Simulation summary

With HSE06-D3(BJ)//r2SCAN+rVV10, we obtain for the reaction H* + H* → H2(g) (recombinative desorption) at facing atoms of two dimer rows (Si-H and Si-H) on Si(001)-(2×1) with no spectator adsorbates around the reaction site (lateral cell area of 2.36 nm²) (remark: not checked against measurements; a bare dimer is flat rather than buckled in some state; a state with two lone dangling bonds may have a lower, spin-polarized form) a ΔE to the non-interacting products (reaction energy) of 1.79 eV.
Calculations on the reaction Al(CH3CH(CH2)CH3)(iPr-amd)* → Al(CH3CH(CH2)CH3)* + iPr-amd* on Al/Ni-terminated NiAl(110) (iPr-amd: N,N'-diisopropylacetamidinate) with r2SCAN+rVV10//rev-vdW-DF2 (remark: this method puts whole depositions too far uphill) yield a surface reaction energy ΔE, each adsorbate in its own cell of 0.43 eV.
Calculations on the Cl-transfer step from adsorbed MoO2Cl to the Mo(111) surface, MoO2Cl* → MoO2* + Cl* with r2SCAN+rVV10//rev-vdW-DF2 (remark: this method puts whole depositions too far uphill) yield a surface reaction energy ΔE, each adsorbate in its own cell of -0.07 eV.
Calculations on the reaction C4H10O3P* → C4H10O2P* + O* at a full inhibitor layer of butylphosphonic acid (bound by BuPO3H2 → PC4H10O3* + ½ H2; 5.4 per nm²) on Cu(111) (clean surface) (slab cell with a surface area of 1.48 nm²) with rev-vdW-DF2//r2SCAN+rVV10 (remark: r2SCAN+rVV10 missed its lab check on layers' densities and losses; other bonds change too; the products may lie far above their lowest places) yield a reaction energy to the adsorbed products of 2.04 eV.
With ωB97M-V//r2SCAN+rVV10, we obtain for the ligand transfer F* + SiHCl(CH3)2 → H* + SiFCl(CH3)2, which hands H to a top Zn atom (originally bonded to 4 F and 1 O) on fluorinated wurtzite ZnO(10-10), with 11.9 F per nm² (1.34 nm² cell) (remark: not checked against measurements; other bonds change too; the surface is metastable, as it has a lower form) an overall reaction energy, separated reactants to separated products of -0.05 eV, an energy of the adsorbed product state with respect to the separated reactants of -0.87 eV and a desorption energy of the gaseous reaction product of 0.83 eV.
With rev-vdW-DF2, we obtain for the F-transfer step from adsorbed IrF2 to the Ir(211) surface, IrF2* → IrF* + F* (remark: this method puts whole depositions too far uphill) a surface reaction energy ΔE, each adsorbate in its own cell of -0.81 eV.
Calculations on the F-transfer step from adsorbed ZnF2 to the W(110) surface, ZnF2* → ZnF* + F* with rev-vdW-DF2 (remark: this method puts whole depositions too far uphill; an adsorbate has partly split) yield a surface reaction energy ΔE, each adsorbate in its own cell of -0.27 eV.
Calculations on SiI3N(C(CH3)(NCH(CH3)2))(CH(CH3)2)* → iPr-amd* + SiI3* on the Si-terminated CoSi2(111) surface (iPr-amd: N,N'-diisopropylacetamidinate) with rev-vdW-DF2 (remark: not checked against measurements; a lower, chelated state may have been missed) yield a surface reaction energy ΔE, each adsorbate in its own cell of -1.99 eV.